Simulation summary

RuPtNi2Si4 in Pm | SevenNet-l3i5 (machine-learned potential) | lowest optical phonon at the zone centre (negative if imaginary) 89.83 cm⁻¹
Hf2Ti2C3N in R3m, +0.8% uniaxial strain along [1-100] | PET-OMAD-S (machine-learned potential) | energy relative to the unstrained cell 0.850 meV/atom | uniaxial stress, positive in tension 3.154 GPa
rhombohedral ordered In0.5Ga0.5AlSe3 in R3 | GGA-PBE | formation energy -0.59 eV/atom
2H delafossite InCuO2, (0001) plane strained biaxially by -3.6%, remaining dimensions unchanged | r2SCAN+rVV10 | energy relative to the unstrained cell 32.92 meV/atom | mean in-plane stress, positive in tension -11.67 GPa